| compound | symmetry | theory | modulus of rigidity (G) [GPa] | modulus of elasticity in tension [GPa] | Poisson's ratio ν | volumetric mass density [g cm⁻³] | bulk modulus of elasticity [GPa] | universal anisotropy index (5G_V/GR + KV/KR − 6) |
|---|---|---|---|---|---|---|---|---|
| C13H13NO2S | P21 | r²SCAN+rVV10 | 4.3 | 11.6 | 0.34 | 1.45 | 12.1 | 1.8 |